[DFT (r2SCAN)] AgZn2GaO4 (space group I-42m), Co substituting for Ag, 1 in 4: lattice constant a = 4.763 Å, lattice parameter c = 8.781 Å, mean distance between the dopant and its 4 nearest neighbours = 2.042 Å, relative change in volume per atom = -0.978 %